Calculated properties

Calculations on V(Hf) in polar orthorhombic hafnium dioxide in Pca2_1 (charge -1, spin 1/2, about C1 symmetry, nucleus: Hf with 7 O at 2.08 to 2.29 Å, 2.97 Å from the atom with the most spin) with HSE06 (remark: the state is in doubt; the electron may be partly the host's own; the isotropic part lacks core polarization) yield a ¹⁷⁷Hf isotropic hyperfine parameter a_iso of 26.3 MHz and a dipolar ¹⁷⁷Hf hyperfine coupling constant T (A∥ = a_iso + 2T) of 3.82 MHz.
With ωB97X-D3(BJ), we obtain for gaseous TaF4(OSiMe3) (name: tetrafluoro(trimethylsiloxo)tantalum) a net Hirshfeld charge on the Ta atom of 0.98 e, a minimum Hirshfeld atomic charge q(F) of -0.24 e, a most positive stockholder (Hirshfeld) charge of any F atom of -0.23 e and a Hirshfeld charge on the trimethylsiloxo ligand of -0.04 e.
Calculations on the gas-phase dissociative electron attachment e⁻ + TiMeCl3 → TiMeCl2 + Cl⁻ with ωB97M-V//ωB97X-D3(BJ) (remark: not checked against measurements; unsure, as CCSD(T) disagrees) yield a reaction threshold energy from thermochemistry at 0 K of 0.44 eV.
Calculations on the ligand transfer F* + Al(CH3)3 → CH3* + AlF(CH3)2, which hands CH3 to a top La atom (originally bonded to 9 F) on LaF3 (0001) (surface area of 1.33 nm² per cell) with rev-vdW-DF2//r2SCAN+rVV10 (remark: not checked against measurements) yield an adsorption energy before reaction (negative if bound) of -1.24 eV and a final-state energy before desorption, relative to the separated reactants of -0.08 eV.
With HSE06 on r2SCAN geometries, we obtain for a Zn atom (with a share of the trapped electrons; neighbours O at 1.96 and 2.01 Å; nearest metal Ga at 2.51 Å; 1.53 Å from the defect) at an O vacancy (charge 0; the missing O was bonded to 1 In, 2 Ga and 1 Zn; nearest metals Zn at 1.5 Å, Ga at 1.7 Å, Ga at 2.3 Å, In at 2.4 Å and Ga at 3.7 Å) in amorphous InGaZnO4 of low density (5.53 g/cm³) (remark: such values missed their lab check; a learned potential made the glass) a ⁶⁷Zn C_Q of 34.9 MHz and an electric-field-gradient (EFG) asymmetry η of 0.39.
With CCSD(T)//ωB97X-D3(BJ), we obtain for the gas-phase dissociative ionization e⁻ + SnCl2(OH)2 → SnCl2(OH) + OH⁺ + 2 e⁻ (remark: not checked against measurements) a reaction threshold energy from thermochemistry at 0 K of 16.70 eV.
With r2SCAN+rVV10, we obtain for a w-Al0.67Sc0.33N(0001) capacitor (Mo(110) electrodes, shorted, V = 0) (8 cation planes thick, ordered alloy with zigzag chains of the rarer cation, bcc Mo strained to fit the film, abrupt single-domain model, with 1 N added for each outermost cation at its top interface, polarized away from the top interface, at the interface that the polarization points toward) (remark: not checked against measurements; an electrode reconstructed) a number of contacts per unit area between film N and electrode Mo atoms of 1.2 per nm², a shortest N(film)–Mo(electrode) distance of 2.62 Å, a mean separation of film N and electrode Mo atoms in contact across the interface of 2.62 Å, a number of contacts per unit area between film Al and electrode Mo atoms of 16.9 per nm², a shortest Al(film)–Mo(electrode) distance of 2.76 Å and a mean separation of film Al and electrode Mo atoms in contact across the interface of 2.95 Å.
Calculations on amorphous SiO2 with one added Li atom (EF at midgap) with DD-PBE0 on r2SCAN geometries (remark: not checked against measurements; a learned potential made the glass) yield a most stable charge state of 1 e.
Calculations on the ionizing electron–Fe(NO)2 collision in the gas phase that yields the Fe(NO) cation, a neutral NO fragment and 2 free electrons with PBE0-D3(BJ)//ωB97X-D3(BJ) (remark: not checked against measurements) yield a reaction threshold energy from thermochemistry at 0 K of 9.69 eV.
Calculations on a layer of F(ads) on Si-terminated C49-TiSi2(021) (axis convention a < c < b) (in-plane cell area 1.36 nm²) with r2SCAN+rVV10//rev-vdW-DF2 (remark: not checked against measurements; the surface itself rearranges) yield an average formation energy per adsorbate with respect to F2 gas, 9.6 adsorbates/nm² of -4.25 eV and an average formation energy per adsorbate with respect to F2 gas, 11.1 adsorbates/nm² of -4.27 eV.
With HSE06 on r2SCAN+rVV10 geometries, we obtain for GaN in the flat-layer P6_3/mmc-type hexagonal structure (planarity imposed), with Mg on 4.17% and Hf on 4.17% of cation sites (σ = 0, single SQS configuration, Ga44Mg2Hf2N48) (remark: not checked against measurements) an E − Ewz of 418.0 meV per formula unit.
With r2SCAN, we obtain for the extrinsic stacking fault on (0001) in BeO in P63mc (repeated every 50 Å) (remark: not checked against measurements) a theoretical band gap reduction of 0.351 eV, a valence band maximum relative to that of the perfect crystal of 0.065 eV and a CBM shift relative to the perfect crystal of -0.285 eV.